Calculated properties

α-cristobalite SiO₂(101) at a hydroxyl coverage of 4.9 nm⁻² (one OH per silanol Si), reaction Ge-O-H* + ZrCl4 → Ge-O-ZrCl3* + HCl (next cycle's ligand exchange; following O-H* + GeCl4 → O-GeCl3* + HCl and then O-GeCl3* + H2O → O-GeCl2(OH)* + HCl and then O-GeCl2(OH)* + H2O → O-GeCl(OH)2* + HCl and then O-GeCl(OH)2* + H2O → O-Ge(OH)3* + HCl; the grafted Ge is bonded to one O of the surface), 1.63 nm² cell; r²SCAN+rVV10; ZPE(TS) − ZPE(adsorbed reactants): -0.13 eV; zero-point energy correction to the transition-state energy relative to the separated reactants: -0.12 eV; vibrational zero-point contribution to the adsorption energy ΔE_ads in the pre-reaction complex: 0.00 eV; vibrational zero-point energy of the separated products relative to the separated reactants: -0.13 eV
rhombohedral Bi2Se3 (R-3m), interstitial P; r²SCAN+rVV10 with HSE06 band edges (remark: a lower state may be missing; a further charge may be stable; this method missed its lab check); lowest charge state that is stable: -1 e
polar o-ZrO₂ co-doped on the cation sublattice with Sc (12.5%) and W (6.25%), stress-free, one quasi-random Zr26Sc4W2O64 cell, lowest unconstrained path found for polarization reversal in 32 formula units; DFT-r2SCAN (remark: not checked against measurements); barrier height for polarization switching: 12.2 meV per formula unit
Al replacing Ga, plus added F, near the interface of an amorphous Al₂O₃ layer on amorphous InGaZnO₄, 0.4 Å into the amorphous InGaZnO4 from interface 1; HISS (remark: one site in one model; a metastable level in HSE06; the glass itself may hold the carrier; includes a wider rearrangement of the stack; involves a charge at which the stack's own anions bond to each other; the same calculation in HSE06 missed its lab check); (+2/+1) charge transition level above the VBM of amorphous InGaZnO₄: 2.92 eV
gaseous YCl2(OtBu), name: (tert-butoxo)dichloroyttrium; binary-encounter-Bethe (BEB) theory on G0W0 levels//ωB97X-D3(BJ) (remark: not checked against measurements); total electron impact ionisation cross-section at 100 eV: 23.7 Å²; total electron impact ionisation cross-section at 200 eV: 18.7 Å²; total electron impact ionisation cross-section at 500 eV: 10.9 Å²; total electron impact ionisation cross-section at 1000 eV: 6.58 Å²
Be-Zr codoped zincblende AlN with 12.5% and 12.5% of the cations replaced, respectively, stress-free, one quasi-random Al36Be6Zr6N48 cell; DFT-PBEsol (remark: the same calculation in HSE06 missed its lab check); calculated VBM–CBM gap (counting any defect levels): 2.39 eV
reaction dmap* → CH3N(CH3)CH2C(CH3)O* + H* on Al/Ni-terminated NiAl(110) precovered with 6.4 O per nm², 0.94 nm² cell, dmap: 1-dimethylamino-2-propoxide; optB88-vdW//rev-vdW-DF2 (remark: the same calculation in rev-vdW-DF2 missed its lab check on clean surfaces' barriers; the surface itself rearranges; the layer rearranges into a higher form than its reference, and a lower one may exist; the barrier may be too high, as the path starts above the reactants' lowest state; the search may have missed a lower arrangement of the layer); E_a,rev (from separately adsorbed products): 0.65 eV
Si0.5Ge0.5(100)-(2×1), with one H on each dimer atom, etch step (*Ge)(*Si)(*SiH)GeH + HF(g) → (*Ge)(*Si)GeHF + *SiH2 (HF breaking the Ge-Si dimer bond), at the Ge that starts bonded to H at 1.54, Si at 2.40, Si at 2.46 and Ge at 2.44 Å, whose 2.46 Å bond breaks, 1.22 nm² cell; transition-state theory on HSE06-D3(BJ)//r²SCAN+rVV10 (remark: r2SCAN+rVV10 missed its lab check on barriers; one random arrangement of the alloy); base-10 logarithm of the reaction rate in s⁻¹ per unoccupied site, starting from the gaseous reactant at 1 Torr and 25 °C: -19.9; base-10 logarithm of the reaction rate in s⁻¹ per unoccupied site, starting from the gaseous reactant at 1 Torr and 250 °C: -9.8; base-10 logarithm of the reaction rate in s⁻¹ per unoccupied site, starting from the gaseous reactant at 1 Torr and 600 °C: -4.4; log10 of the elementary-step rate constant in s⁻¹ from the adsorbed state at T = 25 °C: -13.6; log10 of the elementary-step rate constant in s⁻¹ from the adsorbed state at T = 250 °C: -2.5
HfZrO₄ (Pc, #7), Si_Hf–C_O pair, polar orthorhombic phase, Hf and Zr in alternate (001) planes, charge +1, spin 1/2, on the O site with 2 Hf and 1 Zr at a mean 2.11 Å, about C1 symmetry, nucleus: Si with 3 O at 1.65 to 1.70 Å and 1 C at 1.85 Å, part of the defect, 1.85 Å from the atom with the most spin; DD-PBE0 on HSE06 geometries; spin density integrated over the atom's Voronoi cell: 0.029 electrons
amorphous In₂O₃ (a-In₂O₃), O atom (bonded to 4 In at 2.10 to 2.33 Å) (the lower in coupling of 2 such), defect-free, quenched sample 5; r²SCAN with semicore states (remark: such values missed their lab check; a learned potential made the glass); ¹⁷O C_Q: -3.37 MHz
O vacancy near the interface of Hf₀.₅Zr₀.₅O₂/SiO₂ on Si(001), 4.6 Å into the amorphous Hf0.5Zr0.5O2 from interface 2, the first interface of SiO2 with Hf0.5Zr0.5O2, at a site bonded to 2 Hf + 1 Zr; TASK (remark: one site in one model; a metastable level in HSE06; a nearby site is lower; a lower state of another sort isn't counted; not converged with the cell's size; the same calculation in HSE06 missed its lab check); E(+1/0) − E_V, with E_V of Si: 0.89 eV
wurtzite ZnO, N_O–Cu_Zn pair, charge +3, spin 1/2, about Cs symmetry, nucleus: N with 1 O at 1.25 Å and 1 Cu at 1.88 Å, part of the defect and with the most spin; DFT-HSE06 (remark: may be spin-contaminated); ¹⁴N A-tensor eigenvalue of smallest magnitude: 22.9 MHz; ¹⁴N principal hyperfine coupling constant (middle by magnitude): -47.2 MHz; ¹⁴N hyperfine A-tensor eigenvalue with the largest absolute value: 74.8 MHz; part of the ¹⁴N hyperfine constant a_iso due to core-electron spin polarization: -59.8 MHz
gaseous InEt2(hmds), name: (bis(trimethylsilyl)amido)diethylindium (INCA-1); binary-encounter-Bethe (BEB) theory on G0W0 levels//ωB97X-D3(BJ) (remark: this method missed its lab check); maximum of the total ionization cross section σ_ion(E) for electron collisions: 46.0 Å²
aqueous reaction Si(OH)₃-NHSi(NH₂)₃ + OH⁻ (Si–N scission, SiN_x cluster model), 3 further explicit waters, etchant at 1 mol/L, associative path; ωB97M-V/SMD//B3LYP-D4 (remark: this method missed its lab check); electronic energy of the product complex relative to the isolated reactants: -112.5 kJ mol⁻¹
zinc-blende GaP (F-43m), interstitial B; DFT-HSE06; distance between B and its nearest neighbor P in the +3 charge state: 1.93 angstrom; distance between B and its nearest neighbor P in the +1 charge state: 1.86 angstrom; distance between B and its nearest neighbor P in the -1 charge state: 1.91 angstrom
amorphous oxide with a metal composition of In:Ga:Zn = 1:3:6, Ga atom (bonded to 4 O; 3.07 Å from the defect) (the lower in coupling of 2 such) at an O vacancy (charge +2; the missing O was bonded to 1 Ga and 2 Zn; nearest metals Zn at 2.3 Å, Zn at 2.4 Å, Zn at 2.9 Å, Ga at 3.0 Å and Ga at 3.1 Å); LAK on r²SCAN geometries (remark: such values missed their lab check; a learned potential made the glass; includes a lasting rearrangement of the glass); ⁷¹Ga quadrupole coupling constant (C_Q): -17.7 MHz